r²SCAN+D4 predicts that TiC2N4 in Pbcn (remark: without LO-TO splitting) has a highest phonon wavenumber at q = 0 (without LO–TO splitting) of 2273 cm⁻¹. DFT-r2SCAN predicts that SrTa2O6 (strontium metatantalate) in Pbam (remark: without LO-TO splitting) has a highest phonon wavenumber at q = 0 (without LO–TO splitting) of 868 cm⁻¹.